First-principles data

La₂ScS₃ (Immm); AM05 (remark: doubtful: it includes the strain energy of another functional's geometry); ΔE_mix vs. Fm3̄m LaS and Fm3̄m ScS: 76.83 meV per atom